First-principles data

Formula & Space group & Method & Reflectivity at 450 nm [%] & Reflectivity at 550 nm [%] & Reflectivity at 633 nm [%] & Reflectivity at 650 nm [%] \\
\hline
tetragonal Nb2 Ru1 Ta2 & I4/mmm, tetragonal & r2SCAN & 56 & 62 & 64 & 65 \\
cubic Cu1 In1 Y1 Zn1 & F$\bar{4}$3m, cubic & r2SCAN & 57 & 62 & 61 & 61 \\